Simulation summary

- ZnAl₂O₄ spinel, Sn-on-Zn substitution (SnZn), sublattice concentration 1/8: DD-RSH-CAM calculated HOMO-LUMO energy gap ΔEHL 4.124 eV
- ordered AlAs₀.₆Sb₀.₄ in Cm, no. 8, Sn-on-Sb substitution (SnSb), sublattice concentration 1/6: DFT (PBEsol) (remark: doubtful: the moment doesn't fit the electron count, so bands are partly filled on this k-mesh) calculated HOMO-LUMO energy gap ΔEHL 0.000 eV
- NaBa₃RuO₆ in R3̄c, no. 167, Co-on-Ru substitution (CoRu), sublattice concentration 1/4: r2SCAN meta-GGA (remark: not the ground state) calculated HOMO-LUMO energy gap ΔEHL 0.290 eV
- α-LaB₃O₆, H-on-O substitution (HO) (site 1 of 3), sublattice concentration 1/36: Hartree-Fock calculated HOMO-LUMO energy gap ΔEHL 10.59 eV
- ZrSn₂S₃Se₃ in P3m1, no. 156, P-on-S substitution (PS) (site 3 of 3), sublattice concentration 1/12: rVV10 (remark: doubtful: the cell isn't fully relaxed) calculated HOMO-LUMO energy gap ΔEHL 0.000 eV
- ordered InAs₀.₅Sb₀.₅ in I4̄2d, no. 122, S-on-As substitution (SAs), sublattice concentration 1/8: HSE06 hybrid DFT calculated HOMO-LUMO energy gap ΔEHL 0.000 eV
- Ga₃AlNAs₃ in Pm, no. 6: r2SCAN meta-GGA calculated HOMO-LUMO energy gap ΔEHL 0.000 eV
- cubic RbNiF₃ in Pm3̄m, no. 221, Fe-on-Ni substitution (FeNi), sublattice concentration 1/6: SOGGA11-X calculated HOMO-LUMO energy gap ΔEHL 4.973 eV, net magnetic moment of the simulation cell (spin only) 2 Bohr magnetons, maximum spin magnetic moment on a single atom 3.727 Bohr magnetons